Simulation summary

compound & functional & remark & ΔrE for separately adsorbed species [eV] \\
\hline
Langmuir–Hinshelwood step Al(CH3)3Cl* + MoOCl3* → Al(CH3)2Cl* + MoO(CH3)Cl3* on Mo(321) & optB88-vdW//rev-vdW-DF2 & this method puts whole depositions too far uphill & -0.35 \\
side-chain bond scission in cyclo[C(C(CH2)(CH3))CHCHC(CH3)CHCH]* to form cyclo[C(C(CH2)2)CHCHC(CH3)CHCH]* and H* on Ru(10-15) & r2SCAN+rVV10//rev-vdW-DF2 & not checked against measurements & -0.47 \\